When gamma-lithium metaborate (element: Li, temperature: 1000, vacancies: 2) is calculated with PET-MAD, by classical dynamics, the log10 of Li's tracer diffusion coefficient (or its upper limit) at 1000 K with 2% of its sites empty, in dynamics under a universal potential is -5.68 cm²/s, the log10 of Li's ionic conductivity (or its upper limit) at 1000 K with 2% of its sites empty, in dynamics under a universal potential is -0.55 S/cm and the activation energy of Li's diffusion with 2% of its sites empty, in dynamics under a universal potential is 0.26 eV.